Computed values

1. Ta-for-Zr substitution in amorphous Zr41Si11N48, mean over sites: r2SCAN (remark: a learned potential made the glass) Bader partial charge of tantalum 2.20 e, Bader volume of Ta 12.2 Å3, local moment on the Ta atom 0 Bohr magnetons, nearest-neighbour distance from Ta 1.98 Å
2. hydroxylated α-Al2O3(0001) surface with 15.3 bridging OH groups per nm², Ta atom (in Cl3Ta; bonded to 3 Cl, and to 3 O of the surface) of the adsorbed product of the step O-H* + O-TaCl4* → (O)2TaCl3* + HCl (earlier: TaCl5 binds at O-H and loses Cl as HCl), coverage 0.73 per nm²: r²SCAN on r²SCAN+rVV10 geometries (remark: the product may have lower forms) Ta Bader charge (ground state) 2.74 e, Bader charge of Ta with the core hole (hole charge included) 2.51 e, adsorbate Bader electron gain in the core-hole state (overstates charge transfer) 0.60